Computed values

DFT-r2SCAN run on Mg2TaN3 in C2/c, monoclinic finished: hole mass (harmonic mean over directions) = 0.615 m_e
vdW-DF-cx run on Al4Se3SCl4 in P1, triclinic finished: hole mass (harmonic mean over directions) = 1.598 m_e